Task: estimate the transition-state theory on r2SCAN+rVV10 result for the reaction [C4H9N]H* + HfCp(NMe2)3 → [C4H9N]Hf(C5H5)(NMe2)2* + HNMe2 (HfCp(NMe2)3 = (cyclopentadienyl)tris(dimethylamido)hafnium) at a full inhibitor layer of butylamine (bound by BuNH2 + OH* → C4H10N* + H2O; 4.2 per nm²) on a-HfO2 (6.7 OH/nm²) (supercell area 1.19 nm², p_gas = 10 Pa) (remark: not checked against measurements; a higher saddle may lie on the way; one patch of a glass that a learned potential made; with estimated vibrations).
Answer: Arrhenius E_a of the reaction from the adsorbed state at 250 °C 2.95 eV, log10(ν / s⁻¹) of the reaction out of the adsorbed state at 250 °C 8.1, decadic logarithm of the rate coefficient in s⁻¹ for reaction out of the adsorbed state at 250 °C -20.3, log10 of the rate constant of the reverse reaction in s⁻¹ at 250 °C 7.6 and log10 of the reactive sticking coefficient at 250 °C -32.4

Task: estimate the LAK on r2SCAN geometries result for an O atom (bonded to 2 In and 1 Ga; 3.53 Å from the defect) at interstitial H (charge -1; as a hydroxyl; nearest metals Zn at 2.5 Å, Ga at 2.5 Å, In at 2.7 Å, Ga at 2.8 Å and Ga at 2.8 Å) in amorphous In-Ga-Zn oxide (In:Ga:Zn = 2:2:1) (remark: such values missed their lab check; a learned potential made the glass; metals trap two of the electrons, and in HSE06 such forms are almost never as stable as charge +1).
Answer: NQCC C_Q for ¹⁷O -3.29 MHz